DFT-r2SCAN run on Y3Pt4Al4 (space group #71) finished: N(EF) with SOC = 0.58 per eV per atom, E_coh with spin-orbit coupling = 5.50 eV per atom
DFT-r2SCAN run on CeAgPb (space group #186) finished: N(EF) with SOC = 0.05 per eV per atom
DFT-r2SCAN run on HfNiAl2 (space group #123) finished: N(EF) with SOC = 0.38 per eV per atom, E_coh with spin-orbit coupling = 4.99 eV per atom
DFT-r2SCAN run on Ca3Au2In3 (space group P-62m) finished: N(EF) with SOC = 0.41 per eV per atom